DFT results

LuTi2InC (space group P4/mmm, #123) by r2SCAN meta-GGA (remark: without LO-TO splitting) -> highest zone-center phonon 599 cm⁻¹
NaBeP (space group P4/nmm, #129) by DFT (PBEsol) -> lowest optical phonon at the zone centre (negative if imaginary) 155.3 cm⁻¹, mean electronic relative permittivity 7.565, long-wavelength refractive index (mean over directions) 2.751
PbGe4C (space group P3m1), on the lattice of SnGe4C by HSE06 hybrid DFT -> density of states within about 0.2 eV of the Fermi level 0.142 states/eV per atom
Rb2Na2TiSe4 (space group C222, #21) by BEEF-vdW -> formation energy -1.22 eV per atom
ordered MgS0.25Se0.75 (space group Pm-3m, #221), +0.8% uniaxial strain along [110] by optPBE-vdW -> calculated smallest direct gap 1.898 eV
Ga3VO7 (space group R3m) by r2SCAN+rVV10 -> volume 11.8 Å³ per atom
HfSiC2 (space group Pmc2_1, #26) by r2SCAN meta-GGA -> density 7.556 g/cm³, mean distance to the nearest neighbour 1.946 Å, lattice constant a 3.340 Å, lattice constant b 6.154 Å, lattice constant c 4.932 Å, mean distance from the Hf site to its 5 nearest neighbours 2.278 Å
MgGd3O (space group R-3m, #166) by r2SCAN meta-GGA -> formation energy -1.24 eV per atom